Calculated properties

Zn2HfO(PO4)2 (I4cm); HSE06; calculated electronic band gap: 4.83 eV
inverse perovskite Sr3GeO (Pnma); HSE06; calculated electronic band gap: 0.73 eV
TaFeP (F-43m); HSE06; calculated electronic band gap: 1.57 eV
SrHg2 (Imma); r²SCAN; calculated electronic band gap: 0.00 eV
potassium sulphide (K2S) (Pnma); HSE06; calculated electronic band gap: 3.44 eV
marcasite-type osmium diantimonide; HSE06; calculated electronic band gap: 0.82 eV; vs lab value: band gap 0.2 eV
TlIn3I2Br2 (Pmm2); HSE06; calculated electronic band gap: 1.59 eV
SbSeI (Pnma); an optimally tuned hybrid with spin-orbit coupling; calculated electronic band gap: 2.02 eV; vs lab value: band gap 1.7 eV (single crystal, indirect)